First-principles data

Task: estimate the HSE06 result for PtS (space group P42/m) (sheared by +1.5% between the [100] and [001] axes).
Answer: computed band gap Eg 1.26 eV
Measurements on unstrained PtS (P42/mmc) find an optical gap of 0.8 eV (300 K, direct).

Q: What does TPSS give for Bi8Te3 (space group R-3m)?
A: The computed band gap Eg is 0.00 eV.

Task: estimate the B1WC result for CdCaBaP2 (space group Cmc21) (lattice parameters set to BaCaZnP2 values).
Answer: computed band gap Eg 1.66 eV

Q: What does evGW0@r²SCAN give for MnLiCs2H6 (space group P-3m1)?
A: The computed band gap Eg is 2.62 eV.

Task: estimate the r²SCAN+D3(BJ) result for Se2Br (space group C2/m).
Answer: computed band gap Eg 0.76 eV

Task: estimate the optB88-vdW result for Mo3Ti (space group R-3m) (under biaxial strain of -1.5% in the (11-20) plane).
Answer: computed band gap Eg 0.00 eV

Task: estimate the PBE0 result for ordered MgS0.125Se0.875 (space group P3m1).
Answer: computed band gap Eg 4.39 eV

Q: What does r²SCAN+rVV10 give for MoBr4 (space group C2/m)?
A: The computed band gap Eg is 0.00 eV.